formula; case; method; remark; harmonic wavenumber [cm-1]
Q³ α-cristobalite SiO2(101) surface (4.9 SiOH nm⁻²); "band of the Si-O stretch of O bonded to Hf and Si (mixed with the Hf-O stretch of O bonded to Hf and Si; one mode per cell) at the reacting site before the step Hf-O-H* + Ti(OMe)4 → Hf-O-Ti(OMe)3* + MeOH (earlier: HfCl4 binds at O-H and loses Cl as HCl, then H2O replaces the grafted group's Cl with OH, releasing HCl (three times)), 1.6 nm² cell"; rev-vdW-DF2; such values missed their lab check in r2SCAN+rVV10; 1019